{"formula": "C40 CrSi2", "measured": "band gap = 0.35 eV (C40, single crystal)", "xc": "RPBE", "calculated width of the largest electronic gap close to EF [eV]": 0.356, "calculated HOMO-LUMO gap [eV]": 0.356}
{"formula": "monoclinic WMo2S3Se3", "sg": "Cm", "case": "two-dimensional (2D) nanosheet, 1 layer", "xc": "HSE06@PBE", "remark": "doubtful", "electron affinity [eV]": 3.3}
{"formula": "ordered SnTe0.125S0.375Se0.5", "case": "two-dimensional (2D) nanosheet", "xc": "HSE06@PBE", "calculated energy gap [eV]": 1.1}
{"formula": "trigonal ordered Zr0.5Ti0.5N", "sg": "P3m1", "xc": "PBE", "mean density of states in a window of roughly ±0.4 eV centred on EF [states/eV per atom]": 0.311}
{"formula": "sinoite (Si2N2O)", "case": "B substituting for Si (BSi), 1 in 12", "xc": "PBEsol", "cell spin magnetic moment [μB]": 0.927, "largest on-site spin moment [μB]": 0.100}
{"formula": "antifluorite Rb2Se", "sg": "Fm-3m", "case": "(110)-oriented surface, 23.0 Å film", "xc": "r2SCAN+D3(BJ)-ATM", "surface formation energy [J/m²]": 0.3}
{"formula": "monoclinic ordered PbSe0.2Te0.8", "sg": "C2/m", "case": "(100)-oriented surface, 19.8 Å film", "xc": "PBE", "surface formation energy [J/m²]": 0.3}
{"formula": "rhombohedral Cu6As2P3Br3", "sg": "R3", "case": "neutral As monovacancy (VAs) (site 1 of 2), 28-atom cell", "xc": "PBE", "mean outward NN displacement Δr around the defect [Å]": -0.267, "maximum displacement of a host atom from its unrelaxed position [Å]": 1.741}
{"formula": "fluorite-type PtSn2", "case": "(111)-oriented surface, 14.9 Å film", "xc": "PBEsol", "mean density of states in a window of roughly ±0.2 eV centred on EF [states/eV per atom]": 0.458}
{"formula": "TiNiAl2", "sg": "I4/mmm", "case": "(100) surface, 4.3 Å film", "xc": "r2SCAN", "remark": "doubtful: it includes the strain energy of another functional's geometry", "surface formation energy [J/m²]": 1.6}
{"formula": "wurtzite MgTe", "sg": "P63mc", "case": "(10-10) surface, 7.9 Å film", "xc": "PBEsol", "electron affinity [eV]": 3.4}
{"formula": "black As", "case": "two-dimensional (2D) nanosheet, 1 layer", "xc": "r2SCAN+D3(BJ)", "mean nearest-neighbour (NN) spacing [Å]": 2.467, "vertical distance between the top and bottom atoms [Å]": 2.365, "length of lattice vector a [Å]": 3.622, "b-axis length [Å]": 4.754}